First-principles data

1. RhBa₂Rb₃O₆ (C2/m): r2SCAN meta-GGA net magnetic moment μ 0.17 μB/atom